Computed values

r²SCAN predicts that a C dangling bond (backed by three Si, a C adatom over a second-layer C) with added SH near the interface of SiO2 on the polar faces of 4H-SiC (0.4 Å into the amorphous SiO2 from interface 1, the Si face, (0001), of 4H-SiC against SiO2) (remark: one site in one model; the passivant also bonds to other atoms; the defect moves or rebonds away from this site; this method missed its lab check) has a d(S-H), q = +1 of 1.365 Å, a harmonic S-H stretch frequency at charge +1 of 2468 cm-1, an anharmonic ν̃(S–H) stretch, charge state +1 of 2345 cm-1, a harmonic S–deuterium stretch wavenumber, q = +1 of 1772 cm-1 and a ν_anh(S-D), charge +1 of 1709 cm-1.